r²SCAN+rVV10 run on Ir(111) slab with a p(2×2) array of O adatoms in threefold fcc positions (¼ monolayer), Cl atom (in Cl2Si; bonded to Si, and to Ir of the surface) of reacted Si2Cl6 (split into Cl2Si (on Ir and O), Cl3OSi (with O from the slab, on Ir) and Cl (on Ir)), adsorption density 0.98 nm⁻² (remark: other products may be lower) finished: bond length Cl-Si = 2.20 Å, bond length Cl-Ir (to the surface) = 2.45 Å, height above the adsorbate-free surface's top heavy atom = 1.2 Å
r²SCAN+rVV10 run on α-cristobalite SiO2(101) surface with 4.9 single silanol groups per nm², Cl atom (in Cl3H2HfO3Si; bonded to Si; one of 3 alike) of the adsorbed product of the step Hf-O-H* + SiCl4 → Hf-O-SiCl3* + HCl (earlier: HfCl4 binds at O-H and loses Cl as HCl, then H2O replaces the grafted group's Cl with OH, releasing HCl (three times)), adsorption density 0.61 nm⁻² (remark: the product may have lower forms) finished: bond length Cl-Si = 2.04 Å, height above the adsorbate-free surface's top heavy atom = 1.7 Å
r²SCAN+rVV10 run on Si(100)-(2×1):H,NH2 with one of each on every dimer and all NH2 along the same edge of the row, Cl atom (in ClH2Si; bonded to Si) of reacted SiH2Cl2 (split into ClH4NSi (with NH2 from the slab, with no bond to the surface) and Cl (on Si)), adsorption density 0.85 nm⁻² (remark: other products may be lower) finished: bond length Cl-Si = 2.09 Å, height above the adsorbate-free surface's top heavy atom = 2.0 Å
r²SCAN+rVV10 run on adsorbate-free CoSi2(111) cut to expose an intact Si-Co-Si sandwich layer, Cl atom (bonded to Si and Co of the surface; one of 2 alike) of reacted SiCl4 (split into Cl2Si (on Co) and 2 × Cl (on Co and Si)), adsorption density 0.91 nm⁻² (remark: other products may be lower) finished: bond length Cl-Si (to the surface) = 2.24 Å, bond length Cl-Co (to the surface) = 2.37 Å, height above the adsorbate-free surface's top heavy atom = 1.7 Å
r²SCAN+rVV10 run on α-Al2O3 (0001) (hydroxylated, bridging OH: 15.3 nm⁻²), Cl atom (in ClH2Si; bonded to Si; accepting an H bond from O) of the adsorbed product of the step O-H* + SiH2Cl2 → O-SiH2Cl* + HCl, adsorption density 0.73 nm⁻² (remark: the product may have lower forms) finished: bond length Cl-Si = 2.09 Å, hydrogen-bond length from H to its acceptor (accepted from O) = 2.34 Å, height above the adsorbate-free surface's top heavy atom = 2.8 Å
r²SCAN+rVV10 run on clean Ru(0001), Cl atom (bonded to Si, and to Ru of the surface) of intact adsorbed SiCl2, adsorption density 0.99 nm⁻² (remark: at best metastable, as a reacted form is lower) finished: bond length Cl-Si = 2.22 Å, bond length Cl-Ru (to the surface) = 2.50 Å, height above the adsorbate-free surface's top heavy atom = 2.5 Å